Formula, Symmetry, Case, lab value, Theory, Remark, Result
hcp In, -, initially HCP, -, PW91, doubtful, mean carrier speed at the Fermi energy 13.46 10⁵ m/s
hexagonal HfMo2N3, P-6m2, -, -, PBE, doubtful: it includes the strain energy of another functional's geometry, E_form -0.74 eV atom⁻¹
trigonal CrHf4NbN6, P-3m1, uniaxial strain ε = +1.2% along [0001], -, PET-OMat-S (machine-learned potential), -, V/N 11.1 Å³ per atom
orthorhombic NiVAs2, Pmn21, uniaxial strain ε = +1.6% along [100], -, r2SCAN, -, net magnetization 0.27 Bohr magnetons per atom
wurtzite AlN, P63mc, "+2% uniaxial strain along [11-20], other dimensions held", -, PET-MAD-S 1.6 (machine-learned potential), -, ΔE vs. the undeformed cell 4.851 meV/atom; uniaxial tensile stress (negative in compression) 7.268 GPa
HfZrN2, P-6m2, -, -, optB86b-vdW, without LO-TO splitting, highest Γ-point phonon frequency 644 cm⁻¹
trigonal In2AlP2As, P3m1, -, -, MACE-MPA-0+D3(BJ) (machine-learned potential), -, B_0 75 GPa
trigonal Pb3Si, P3m1, -, -, LAK, -, E_form 0.37 eV atom⁻¹
tetragonal Ta2WCrN2, P4mm, -, -, r2SCAN, -, DOS near E_F (about ±0.2 eV) 0.268 states/eV per atom
tetragonal CsAuCl3 perovskite, I4/mmm, +1.6% uniaxial strain along [001], -, PBEsol, -, lowest zone-center optical phonon frequency (negative if imaginary) 34.05 cm⁻¹
alpha-KHF2, I4/mcm, "+1.5% uniaxial strain along [100], other dimensions held", -, PBE, -, low-frequency dielectric constant 6.8
trigonal Y3Sc2InSb6, P3m1, -, -, PBEsol, -, elastic stiffness coefficient c33 89.80 GPa; elastic stiffness coefficient c44 37.17 GPa; Poisson's ratio (Hill) 0.309; polycrystalline longitudinal sound velocity 4.086 km/s; transverse wave speed c_T in a polycrystalline solid 2.150 km/s; Θ_D (elastic) 238.2 K
orthorhombic NaLiB2Cl8, Amm2, -, -, PBE, -, electron band mass 0.66 m_0
MnFe3B4, Pm, "+2% biaxial strain in the (001) plane, other dimensions held", -, PBEsol, doubtful, ΔE vs. the undeformed cell 13.43 meV/atom
rhombohedral CsSrF3, R-3c, -, -, PBE, -, V/N 22.2 Å³ per atom
monoclinic Ga4PAsSb2, Pm, uniaxial strain ε = -1.2% along [100], -, SevenNet-l3i5 (machine-learned potential), -, V/N 25.5 Å³ per atom
fcc Ir, Fm-3m, -, "a = 3.839 Å (293 K), density 22420 kg/m³ (fcc, 290 K)", PBE, -, unit-cell edge length a 3.872 Å; mass per unit volume 22.00 g/cc; avg. NN distance r_NN 2.738 Å
trigonal PdFe, P-3m1, -, -, PET-OMat-S (machine-learned potential), -, lowest zone-center optical phonon frequency (negative if imaginary) -77.59 cm⁻¹
trigonal Co2Au3In3, P3m1, uniaxial strain ε = -3% along [0001], -, LDA, -, V/N 18.9 Å³ per atom
trigonal Mg3S2Se, P-3m1, ε_biax = +1% in the (11-20) plane, -, LDA, -, V/N 18.1 Å³ per atom
rhombohedral Li2TaNbO6, R-3, -, -, PET-OMat-S (machine-learned potential), -, lowest zone-center optical phonon frequency (negative if imaginary) -110.2 cm⁻¹
rhombohedral NaLiTaNbO6, R3, -, -, r2SCAN, -, V/N 11.3 Å³ per atom
trigonal Ta2Nb3MoC6, P3m1, ε_biax = -2% in the (11-20) plane, -, PBEsol, -, strain perpendicular to the (11-20) plane 1.274 %
tetragonal Fe2PtNi9, P4/mmm, -, -, PET-OMat-S (machine-learned potential), -, G_VRH 91.03 GPa; VRH Young's modulus 234.8 GPa; elastic stiffness coefficient c11 259.9 GPa; elastic stiffness coefficient c12 149.2 GPa; elastic stiffness coefficient c13 149.0 GPa; elastic stiffness coefficient c33 262.2 GPa